Formula	Symmetry	Method	Mean Bader charge on lanthanum atoms [e]	Mean Bader charge on gold atoms [e]	Mean Bader charge on zinc atoms [e]
LaAu₂Zn₄	No. 136	r²SCAN	1.61	-1.22	0.21